With HSE, we obtain for the N_O defect in a-Ga-Zn-O (Ga/Zn = 5/1) (3-fold O site, pre-defect bonds to Ga of 1.81/1.87/1.96 Å) (remark: a learned potential made the glass; not checked against measurements, and a related check on crystals missed; a single hole may be bound too weakly; one site in one model) an effective two-electron correlation energy (U_eff) of -0.02 eV.
With TASK, we obtain for interstitial C near the interface of SiO2 on 4H-SiC(11-20) (2.2 Å into the amorphous SiO2 from interface 1, bonded to 1 O + 1 Si at charge +2, bonded to 1 O + 2 Si at charge -2) (remark: one site in one model; includes a wider rearrangement of the stack; the same calculation in HSE06 missed its lab check) a defect effective U parameter centered on charge state 0 of 3.48 eV.
Calculations on N_O in a-InGaZnO4 (cooling rate 3 K/ps) (oxygen position formerly bound to one zinc (1.99 Å) and two indium atoms (2.03, 2.05 Å)) with r²SCAN (remark: a learned potential made the glass; not checked against measurements, and a related check on crystals missed; a single hole may be bound too weakly; one site in one model) yield an effective two-electron correlation energy (U_eff) of 0.48 eV.
Calculations on interstitial O in amorphous In-Ga oxide (In:Ga = 2:1) (at a site where it rests at charge 0 as a peroxide ion, with O bonded to In at 2.10 Å, In at 2.12 Å, and O bonded to In at 2.27 Å, In at 2.33 Å) with HSE06 (relaxed in HSE06) (remark: a learned potential made the glass; not checked against measurements, and a related check on crystals missed; one site in one model) yield an effective two-electron correlation energy (U_eff) of -0.97 eV.
With HSE, we obtain for oxygen interstitial close to the amorphous SiO2/amorphous InGaZnO4 interface (site in a-SiO2 at 1.6 Å from interface no. 2, bound to 2 O in the +2 state and to 2 Si in the -2 state) (remark: one site in one model; the defect moves or rebonds away from this site; not converged with the cell's size; this method missed its lab check) a defect effective U parameter centered on charge state -1 of -0.60 eV.
Calculations on interstitial O in amorphous In-Ga-Zn oxide (In:Ga:Zn = 1:3:2) (at a site where it rests at charge 0 as a peroxide ion, with O bonded to Ga at 1.89 Å, In at 2.13 Å, and O bonded to Ga at 1.93 Å, In at 2.55 Å) with HSE (remark: a learned potential made the glass; not checked against measurements, and a related check on crystals missed; a single hole may be bound too weakly; one site in one model) yield an effective two-electron correlation energy (U_eff) of -1.03 eV.
Calculations on oxygen interstitial (O_i) in a-In-Ga-Zn-O with In:Ga:Zn = 2:3:1 (site that at defect charge 0 hosts a peroxo group, with two O–In bonds of 2.11 and 2.17 Å from one O and two of 2.12 and 2.12 Å from the other) with HSE06 (relaxed in HSE06) (remark: a learned potential made the glass; not checked against measurements, and a related check on crystals missed; one site in one model; a lower form of another sort isn't counted) yield an effective two-electron correlation energy (U_eff) of -0.63 eV.
With DD-PBE0, we obtain for interstitial O in amorphous In-Zn oxide (In:Zn = 1:5) (at a site where it rests at charge 0 as a peroxide ion, with O bonded to In at 2.16 Å, In at 2.21 Å, and O bonded to Zn at 1.97 Å, Zn at 2.00 Å) (remark: a learned potential made the glass; not checked against measurements, and a related check on crystals missed; a single hole may be bound too weakly; one site in one model; a lower form of another sort isn't counted) an effective two-electron correlation energy (U_eff) of -0.70 eV.
With TASK, we obtain for interstitial H near the interface of pseudomorphic Si on Si0.75Ge0.25(001) (1.3 Å into Si from interface 1, 2 Si bonds at q = +1, 1 Si bonds at q = -1) (remark: one site in one model; the same calculation in HSE06 missed its lab check) a defect effective U parameter centered on charge state 0 of -0.10 eV.
With TASK, we obtain for a Si vacancy near the interface of SiO2 on Si(001) (model 3) (0.6 Å into the Si from interface 2, at a site bonded to 2 O + 2 Si) (remark: one site in one model; includes a wider rearrangement of the stack; not converged with the cell's size; the same calculation in HSE06 missed its lab check) a defect effective U parameter centered on charge state +1 of 1.80 eV, a defect effective U parameter centered on charge state 0 of 1.61 eV and a defect effective U parameter centered on charge state -1 of -0.64 eV.
With HISS, we obtain for N on O's site in amorphous Ga2O3 (at an O site originally bonded to Ga at 1.83 Å, Ga at 1.90 Å, Ga at 1.93 Å) (remark: a learned potential made the glass; not checked against measurements, and a related check on crystals missed; a single hole may be bound too weakly; one site in one model) an effective two-electron correlation energy (U_eff) of 0.51 eV.
Calculations on oxygen vacancy near the a-Al2O3/a-SiO2 interface (z = 0.1 Å into a-SiO2 (z = 0 at interface 2), bonding neighbors: 1 Al, 1 Si) with HISS (remark: one site in one model; a nearby site is lower; a lower state of another sort isn't counted; includes a wider rearrangement of the stack; not converged with the cell's size; the same calculation in HSE06 missed its lab check) yield a defect effective U parameter centered on charge state +1 of -0.34 eV.
With HISS, we obtain for oxygen interstitial close to the amorphous HfO2/amorphous In3GaZn2O8 interface (inside the amorphous HfO2 film, 5.9 Å off interface 1, +2 state bonded to 2 hafnium and 1 oxygen, -2 state bonded to 3 hafnium) (remark: one site in one model; includes a wider rearrangement of the stack; the defect moves or rebonds away from this site; not converged with the cell's size; the same calculation in HSE06 missed its lab check) a defect effective U parameter centered on charge state +1 of -3.74 eV and a defect effective U parameter centered on charge state -1 of -0.72 eV.
With TASK, we obtain for Si DB with Si_2O backbonding near the interface of HfO2/SiO2/Si(001) (depth 0.6 Å in the Si, upper (001) face against SiO2, interface 1) (remark: one site in one model; the same calculation in HSE06 failed its lab check) a defect effective U parameter centered on charge state 0 of 1.10 eV.
With DD-PBE0, we obtain for an interstitial O2 molecule in amorphous In-Ga-Zn oxide (In:Ga:Zn = 3:1:2) (at a site beside a void where it rests at charge 0 as a triplet O2 molecule, with O bonded to In at 2.59 Å, and O bonded to no metal) (remark: a learned potential made the glass; not checked against measurements, and a related check on crystals missed; one site in one model) an effective two-electron correlation energy (U_eff) of 0.32 eV.
Calculations on O interstitial in amorphous In-Zn-O (In:Zn = 1:1) (local structure when q = 0: peroxide unit, one O bound to Zn/In at 2.02/2.24 Å, the other to In/In at 2.19/2.32 Å) with DD-PBE0 (remark: a learned potential made the glass; not checked against measurements, and a related check on crystals missed; a single hole may be bound too weakly; one site in one model; includes a lasting rearrangement of the glass) yield an effective two-electron correlation energy (U_eff) of -1.28 eV.
Calculations on an interstitial O2 molecule in amorphous In-Ga-Zn oxide (In:Ga:Zn = 4:1:1) (at the edge of a void, where it stays an S = 1 O2 molecule at net charge 0, neither O attached to a metal atom) with HSE (remark: a learned potential made the glass; not checked against measurements, and a related check on crystals missed; one site in one model) yield an effective two-electron correlation energy (U_eff) of -0.03 eV.
With HSE, we obtain for an interstitial O2 molecule in amorphous In-Ga-Zn oxide (In:Ga:Zn = 10:1:1) (site bordering a void, molecular O2 with S = 1 for q = 0, O–Zn bond length 2.32 Å, other O without metal bonds) (remark: a learned potential made the glass; not checked against measurements, and a related check on crystals missed; one site in one model) an effective two-electron correlation energy (U_eff) of 0.36 eV.
With HSE, we obtain for nitrogen incorporated in place of oxygen in an amorphous oxide of In, Ga and Zn in the atomic ratio 1:1:4 (O site with Ga–O = 1.84 Å, Zn–O = 1.99, 2.25 Å and In–O = 2.18 Å before defect formation) (remark: a learned potential made the glass; not checked against measurements, and a related check on crystals missed; a single hole may be bound too weakly; one site in one model) an effective two-electron correlation energy (U_eff) of 0.27 eV.
Calculations on oxygen interstitial (O_i) in a-In-Ga-Zn-O with In:Ga:Zn = 1:1:2 (at a site where it rests at charge 0 as a peroxide ion, with O bonded to Zn at 1.98 Å, In at 2.30 Å, In at 2.33 Å, and O bonded to Zn at 2.05 Å, Zn at 2.30 Å) with HSE06 (relaxed in HSE06) (remark: a learned potential made the glass; not checked against measurements, and a related check on crystals missed; one site in one model) yield an effective two-electron correlation energy (U_eff) of -0.47 eV.
With r²SCAN, we obtain for interstitial hydrogen near the interfaces of a Hf0.5Zr0.5O2/SiO2 bilayer dielectric on Si(001) (interface 1 (upper (001) face of Si, against SiO2), 1.0 Å deep in Si, 2 bonded Si neighbours when charged +1, 1 when charged -1) (remark: one site in one model; a lower state of another sort isn't counted; not converged with the cell's size; its depth differs with its charge; the same calculation in HSE06 missed its lab check) a defect effective U parameter centered on charge state 0 of -0.68 eV.
With TASK, we obtain for hydrogen interstitial close to the amorphous HfO2/amorphous SiO2 interface (site in a-SiO2 at 4.0 Å from interface no. 2, bound to 1 O in the +1 state and to 1 Si in the -1 state) (remark: one site in one model; includes a wider rearrangement of the stack; its depth differs with its charge; the same calculation in HSE06 missed its lab check) a defect effective U parameter centered on charge state 0 of -1.43 eV.
With HSE, we obtain for a Si vacancy near the interface of SiO2 on Si0.75Ge0.25(001) strained to Si (2.0 Å into the Si0.75Ge0.25 from interface 2, at a site bonded to 4 Si) (remark: one site in one model; a nearby site is lower; a lower state of another sort isn't counted; the defect moves or rebonds away from this site; includes a wider rearrangement of the stack; the carrier is trapped on other atoms nearby; not converged with the cell's size; this method missed its lab check) a defect effective U parameter centered on charge state +1 of -1.15 eV and a defect effective U parameter centered on charge state 0 of 2.56 eV.
Calculations on the N_O defect in a-Ga-Zn-O (Ga/Zn = 1/1) (at an O position whose bonds measured 1.83 and 1.88 Å to Ga and 1.99 Å to Zn before the defect was introduced) with DD-PBE0 (remark: a learned potential made the glass; not checked against measurements, and a related check on crystals missed; a single hole may be bound too weakly; one site in one model) yield an effective two-electron correlation energy (U_eff) of 0.35 eV.